First-principles data

ωB97M-V//ωB97X-D3(BJ) run on gas-phase dissociative ionization e⁻ + n-C3F7OCH3 → CF3CF2CF2OCH2⁺ + H + 2 e⁻, parent molecule: heptafluoropropyl methyl ether finished: thermodynamic threshold (T = 0 K) = 12.24 eV
PBE0-D3(BJ)//ωB97X-D3(BJ) run on the gas-phase dissociative electron attachment e⁻ + FeH2 → FeH⁻ + H (remark: not checked against measurements) finished: thermodynamic threshold (T = 0 K) = 1.94 eV
ωB97M-V//ωB97X-D3(BJ) run on gas-phase dissociative electron attachment e⁻ + MoO2(NEtMe) → MoO2⁻ + NEtMe (remark: not checked against measurements) finished: thermodynamic threshold (T = 0 K) = 1.74 eV
PBE0-D3(BJ)//ωB97X-D3(BJ) run on gas-phase dissociative ionization e⁻ + Ni(acac)2 → Ni(acac) + acac⁺ (rearranged) + 2 e⁻, acac: acetylacetonato (remark: not checked against measurements; a ground state's spin is unsure) finished: thermodynamic threshold (T = 0 K) = 12.11 eV